Computed values

Cl interstitial in amorphous In-Ga-O (In:Ga = 1:2) (where the charge -1 state is a chloride ion with Cl bound to one In at 2.50 Å and another at 2.77 Å, Fermi energy at the conduction band edge, relative to half a Cl2 molecule) was studied in HISS (remark: a learned potential made the glass; not checked against measurements; one site in one model; includes a lasting rearrangement of the glass), where its formation energy in charge state -1 equals -0.97 eV.

Within rev-vdW-DF2, an ordered monolayer of the phosphonic acid C11H23O3P (R-PO(OH)2 → RPO3H* + ½ H2, R = undec-10-enyl) on bare Ta(110) substrate (molecules packed at 4.35 per nm², 1 to a cell) (remark: this kind of calculation missed its lab check; such tilts were far too large) is found to have a tail tilt angle θ from the surface normal of 39 °.